DFT results

formula  symmetry  case  method  remark  result
diamond cubic elemental silicon  No. 227  Sn–vacancy pair (Sn_Si–Vac_Si), total spin moment of 2 μB in the 0 charge state and 1 μB in the -1 charge state  DD-r2SCAN + one-dimensional multiphonon theory with HSE06 coupling  it has rearranged away from the named sites; the spin is unsure; other routes probably dominate; such values missed their lab check badly, and real capture can be far faster  electron capture cross section by direct multiphonon emission at room temperature for the defect in charge state 0 6.5e-24 cm²
β-Si3N4  P63/m  interstitial Au, net spin 0 μB at charge +1 and 1 μB at charge 0  r2SCAN + one-dimensional multiphonon theory with HSE06 coupling  other routes probably dominate; such values missed their lab check badly, and real capture can be far faster  electron capture cross section by direct multiphonon emission at room temperature for the defect in charge state +1 1.8e-19 cm²; hole capture cross-section σp at room temperature via direct multiphonon emission, defect charge q = 0 before capture 1.3e-19 cm²